Simulation summary

[PET-OMat-S (machine-learned potential)] In8Cu2Li2As3PS8 [Pm]: bulk modulus = 49 GPa
[HSE06] AgLiCl2 [P-4m2], neutral Ag_i, cell size N_atoms = 32: calculated maximum gap around the Fermi energy = 2.471 eV, calculated HOMO-LUMO gap = 0.676 eV, total magnetization of the cell = 1 μ_B, max. atomic spin moment m_s = 0.132 μ_B
[LDA] In7AsSb6 [I-4m2], neutral Sb_i, 28-atom cell, μ_i = μ_i(pure element) (remark: doubtful: it includes the strain energy of another functional's geometry): formation energy = 2.06 eV
[HSE06] Ni2CuIn [I-4m2], (100) surface, 7.5 Å film (remark: doubtful): density of states N(E) averaged over approximately E_F ± 0.2 eV = 0.458 states/eV per atom